vacancy-compensated N-doped Hf0.5Zr0.5O2 (monoclinic, P21/c) with 3.12% N on anion sites and 1.56% vacancies on O sites, clamped to the polar phase's (001) plane at 0% biaxial strain, in its own lowest orientation, one quasi-random Hf16Zr16O61N2 cell by DFT (LDA) (remark: not checked against measurements) → energy relative to the polar Pca21 film -46.7 meV per formula unit
magnesium and tungsten co-doped zinc blende AlN, 25 at.% Mg and 8.33 at.% W on the cation sublattice, stress-free, one quasi-random Al32Mg12W4N48 cell by r2SCAN+rVV10 → mean Bader charge of Al 2.49 e, mean Bader charge of Mg 1.69 e, mean Bader charge of W 2.48 e, mean Bader charge of N -2.29 e